Task: estimate the harmonic transition-state theory on optB88-vdW//rev-vdW-DF2 result for the reaction N2H4* → 2 NH2* on Ru(0001) precovered with 1.3 PhEt per nm² (1.59 nm² cell, PhEt: ethylbenzene) (remark: the same calculation in rev-vdW-DF2 missed its lab check on clean surfaces' barriers).
Answer: decadic logarithm of the forward rate coefficient in s⁻¹ at 200 °C 11.3, decadic logarithm of the forward rate coefficient in s⁻¹ at 300 °C 11.6, decadic logarithm of the forward rate coefficient in s⁻¹ at 400 °C 11.9 and log10 of the reverse reaction rate per site in s⁻¹ at unit coverages and 300 °C -4.4

Task: estimate the CCSD(T)//PBE0-D3(BJ) result for the gas-phase reaction Ti(nBu)Cl3 → TiHCl3 + C4H8 (C4H8: 1-butene) (remark: not checked against measurements).
Answer: molar enthalpy of reaction, Δ_rH_m, at 298 K 144.0 kJ/mol

Task: estimate the HSE06 result for a near-interface H interstitial at Al2O3 on Al0.25Ga0.75N(0001) (5.0 Å into the amorphous Al2O3 from interface 1, the Ga face, (0001), of Al0.25Ga0.75N against Al2O3, bonded to 1 O at charge +1, bonded to 2 Al at charge -1) (remark: one site in one model; shallow levels aren't counted; its depth differs with its charge).
Answer: equilibrium trap charge state with the Fermi level at E_v of Al0.25Ga0.75N 1 e and q (E_F at Al0.25Ga0.75N CBM) -1 e

Task: estimate the PBE0-D3(BJ)/SMD//B3LYP-D4 with no outer waters result for the aqueous conversion of [Hf(C3H6NO2)(OH)3(H2O)] (distorted octahedral, singlet, ligand bound by 1 amine N and 1 carboxyl O) to [Hf(C3H7NO2)(OH)4(H2O)] (octahedral, singlet, ligand bound by 1 carboxyl O, protonated at amine N) (balanced by liquid water; ligand, in any protonation state: β-alaninate) (remark: not checked against measurements).
Answer: standard-state Gibbs free energy change (25 °C) 4.6 kJ/mol

Task: estimate the PBEsol result for wurtzite-structure AlN with 33.3% of its cation sites occupied by La ((0001) film at -3% biaxial strain, one quasi-random Al32La16N48 cell, single domain) (remark: not checked against measurements).
Answer: elastic stiffness coefficient c11 (Voigt notation) 212 GPa, elastic stiffness coefficient c12 (Voigt notation) 129 GPa, elastic stiffness coefficient c13 (Voigt notation) 103 GPa, elastic stiffness coefficient c33 (Voigt notation) 239 GPa and elastic stiffness coefficient c44 (Voigt notation) 37 GPa

Q: What does PBE0-D3(BJ) give for the gas-phase reaction W(NMe2)6 → WH(NMe2)5 + MeN=CH2 (remark: not checked against measurements)?
A: The molar enthalpy of reaction, Δ_rH_m, at 298 K is 179.5 kJ/mol and the ΔS_rxn at 298 K and 1 bar is 227 J/(mol K).

Q: What does HSE06 give for a vacancy of O in hexagonal La2O3 in P-3m1 (charge +1, spin 1/2, on the O site with 6 La at a mean 2.73 Å, about D3d symmetry, nucleus: O with 6 La at 2.69 to 2.76 Å, 5.11 Å from the atom with the most spin, mean of 2 alike)?
A: The ¹⁷O A-tensor eigenvalue of smallest magnitude is -0.45 MHz, the oxygen-17 hyperfine interaction tensor eigenvalue with the middle absolute value is -0.45 MHz, the ¹⁷O A-tensor eigenvalue of largest magnitude is -0.66 MHz and the core-polarization contribution to the ¹⁷O isotropic hyperfine coupling constant is -0.03 MHz.

Q: What does HSE06 give for the Σ5 (001) twist grain boundary in diamond-cubic Si (remark: from thin grains and few k-points, so it can be tenths of an eV off)?
A: The computed energy gap E_g is 1.41 eV, the highest occupied state energy referenced to the bulk valence-band maximum is -0.18 eV and the energy of the lowest empty state relative to the bulk conduction-band edge is 0.11 eV.

Q: What does LAK on r2SCAN geometries give for an In atom (bonded to 5 O at 2.03 to 2.40 Å) in In2O3 with an amorphous structure (defect-free, quenched sample 4) (remark: such values missed their lab check, which had only other elements; a learned potential made the glass; the sign means little, as η is near 1)?
A: The ¹¹⁵In C_Q is -304 MHz.

Q: What does RPBE//rev-vdW-DF2 give for SiBrI2 adsorbed on Si-terminated hexagonal MoSi2(10-11) (remark: the same calculation in rev-vdW-DF2 missed its lab check; the surface itself rearranges)?
A: The ΔE_form (ref. HBr(g), SiH4(g), HI(g), H2(g)) is -1.89 eV.

Task: estimate the HSE06 on r2SCAN geometries result for an O atom (bonded to 1 In, 1 Ga and 1 Zn; to 2 In, 1 Ga and 1 Zn without the defect; 3.39 Å from the defect) at an O vacancy (charge +2; the missing O was bonded to 1 Ga and 2 Zn; nearest metals Zn at 2.4 Å, Ga at 2.5 Å, Zn at 2.7 Å, Zn at 3.0 Å and Zn at 3.4 Å) in amorphous InGaZnO_x (In/Ga/Zn molar ratio 5/1/3) (remark: such values missed their lab check; a learned potential made the glass; includes a lasting rearrangement of the glass).
Answer: ¹⁷O quadrupolar coupling constant C_Q 4.67 MHz

Task: estimate the rev-vdW-DF2 result for Al(N(CH3)2)2F on Al-terminated RuAl(100) (remark: this method missed its lab check).
Answer: adsorption energy, with more negative values meaning stronger binding -3.42 eV and E_form (ref. Al(s), CH4(g), NH3(g), HF(g), H2(g)) -1.45 eV

Task: estimate the RPBE//rev-vdW-DF2 result for the reaction Ir(acac)(CO)2* + H* → Ir(CO)2* + Hacac* on Al/Ir-terminated IrAl(110) (Hacac: acetylacetone (enol), acac: acetylacetonate) (remark: the saddle is only one stage's, and another may be higher; DFT didn't follow the whole path).
Answer: energy barrier measured from the isolated adsorbed reactants 1.94 eV

Q: What does rev-vdW-DF2 give for Cu(111) with adsorbed SiOC(CH3)(CHC(CH3)(O)) (remark: some starts fell apart, so it may be short-lived)?
A: The net charge of the adsorbed species by Bader analysis is 0.17 e, the ΔΦ upon adsorption (1 adsorbate per 0.9 nm²) is -1.31 eV and the largest harmonic frequency of the adsorbed species is 3092 1/cm.

Q: What does PBE0-D3(BJ)//ωB97X-D3(BJ) give for gaseous PtF6 (name: platinum hexafluoride) (remark: not checked against measurements; includes a large, rough spin-orbit shift)?
A: The vertical ionization potential is 13.61 eV.

Task: estimate the scalar-relativistic r2SCAN result for the Ne + Te system (two neutral atoms in free space) (lowest electronic state found, positive if the Te end is positive).
Answer: dipole moment μ at an interatomic distance of 1.1 Å -4.07 D, dipole moment μ at an interatomic distance of 1.2 Å -4.01 D, dipole moment μ at an interatomic distance of 1.3 Å -3.84 D, dipole moment μ at an interatomic distance of 1.4 Å -3.59 D, dipole moment μ at an interatomic distance of 1.5 Å -3.28 D and dipole moment μ at an interatomic distance of 1.6 Å -2.94 D